Computed values

| Compound | Case | Theory | Remark | Result |
|---|---|---|---|---|
| freestanding monolayer h-BN | recoil ejection of B from the surface, outermost B held by 3 B-N bonds to the surface, knocked at 50° to the outward normal with a random open azimuth, 20.46 eV recoil, single trajectory, 4.06 nm² slab cell, 0 K | r²SCAN molecular dynamics | - | potential energy change at 4.53 fs 6.20 eV; potential energy change at 8.9 fs 10.10 eV; potential energy change at 15.17 fs 13.56 eV; potential energy change at 21.81 fs 14.75 eV; potential energy change at 32.14 fs 16.35 eV; potential energy change at 49.56 fs 17.50 eV |
| initially adsorbate-free Ru(0001) slab with Cl added at an areal density of 15.9 nm⁻² | recoil ejection of Cl from the surface, 3.496 eV primary knock-on atom Cl in the topmost position, 1 Cl–Ru bond to the slab, directed along the normal toward vacuum, 0.76 nm² cell, 0 K, one simulation | r²SCAN molecular dynamics | - | potential energy change at 13.69 fs 0.61 eV; potential energy change at 25.8 fs 1.31 eV; potential energy change at 43.33 fs 1.93 eV; potential energy change at 68.72 fs 2.34 eV; potential energy change at 98.86 fs 2.57 eV; potential energy change at 134.59 fs 2.55 eV |
| rearranged form of amorphous SiO2 with OH, then modified (added HCl: 2.8 per nm²) | recoil ejection of Cl from the surface, kick along the outward normal to the Cl atom, which has no covalent bonds to the surface and lies 0.25 Å below the highest atom, 1.45 nm² cell at 0 K, one trajectory after a recoil of 1.915 eV | r²SCAN molecular dynamics | may be off, as the trajectory didn't conserve energy well; a learned potential made the glass | potential energy change at 16.3 fs 0.21 eV; potential energy change at 34.3 fs 0.56 eV; potential energy change at 55.3 fs 0.83 eV; potential energy change at 88.3 fs 0.96 eV; potential energy change at 119.8 fs 1.00 eV; potential energy change at 149.8 fs 1.09 eV |
| initially bare Mo(110), then modified (added Br: 7.2 per nm²) | recoil ejection of MoBr from the surface, kick along the outward normal to the group MoBr as a whole with ligands that it shared with its neighbours, which has 10 Mo-Mo, 1 Mo-Br and 2 Br-Mo bonds to the surface and whose Mo lies 2.07 Å below the highest atom, 0.84 nm² cell at 0 K, one trajectory after a recoil of 11.04 eV | r²SCAN molecular dynamics | - | potential energy change at 164.98 fs 7.70 eV; potential energy change at 207.86 fs 8.02 eV; potential energy change at 269.58 fs 8.10 eV; potential energy change at 364.18 fs 8.84 eV |
| Br-Si(100)(2×1) with one Si-Br bond on each dimer atom | one impact of a neutral 50 eV Ar atom, θ = 0°, impact point 0.1 Å from the uppermost Si atom, impact parameter 0.77 Å to an Br at +2.1 Å and 0.10 Å to an Si at 0 Å relative to the top, T_s = 0 K, depth positive below the highest host atom, negative above | r²SCAN molecular dynamics | one trajectory, not a mean | potential energy change at 24.8 fs 13.01 eV; potential energy change at 31.5 fs 5.67 eV; potential energy change at 56.5 fs 6.10 eV; potential energy change at 83.8 fs 18.13 eV; potential energy change at 118.8 fs 20.26 eV; potential energy change at 148.8 fs 26.72 eV |
| rearranged form of amorphous Al2O3 with F, then modified (O replaced by 2 F: 5.4 per nm²) | recoil ejection of AlF from the surface, one trajectory at a recoil energy of 13.33 eV, collective outward-normal kick to AlF including bridging ligands, 1 Al-O, 3 Al-F and 1 F-Al surface bonds, Al 2.14 Å below the highest atom, 1.11 nm² cell, 0 K | r²SCAN molecular dynamics | a learned potential made the glass | potential energy change at 7.3 fs 1.96 eV; potential energy change at 14.97 fs 3.84 eV; potential energy change at 24.33 fs 5.43 eV; potential energy change at 35.51 fs 6.56 eV; potential energy change at 50.03 fs 7.23 eV; potential energy change at 70.38 fs 7.54 eV |
| initially bare TiN(100), then modified (added H: 11.2 per nm²) | recoil ejection of TiH from the surface, kick along the outward normal to the group TiH as a whole, which has 4 Ti-N and 1 Ti-H bonds to the surface and whose Ti lies 2.67 Å below the highest atom, 0.71 nm² cell at 0 K, one trajectory after a recoil of 8.857 eV | r²SCAN molecular dynamics | - | potential energy change at 107.63 fs 7.29 eV; potential energy change at 139.13 fs 7.47 eV; potential energy change at 176.63 fs 7.34 eV; potential energy change at 218.63 fs 7.70 eV |
| β-Si3N4(0001) with 6.0 OH and 6.0 NH per nm² | one impact of a neutral 25 eV Ar atom, incident along the normal, aimed at a point 0.1 Å from the highest Si atom, on a line that passes 0.96 Å from O 1.2 Å above the top and 1.84 Å from H 1.1 Å above the top, slab at 0 K, depths below the host's highest atom, negative above it | r²SCAN molecular dynamics | the total energy wasn't well conserved; one trajectory, not a mean | potential energy change at 38.8 fs 14.74 eV; potential energy change at 61.3 fs 15.45 eV; potential energy change at 79.3 fs 11.93 eV; potential energy change at 94.2 fs 10.66 eV; potential energy change at 107.4 fs 8.21 eV; potential energy change at 120.9 fs 8.59 eV |